DFT results

r2SCAN+rVV10 with HSE06 band edges gives the zirconium silicate (100)/rhenium(0001) interface an n-type Schottky barrier height of 2.15 eV.

r2SCAN+rVV10 gives P6/mmm SrPd5(0001) on R-3m Sr3V2O8(0001) a minimum interfacial distance of 2.21 Å and an interface dipole of 3.20 eV.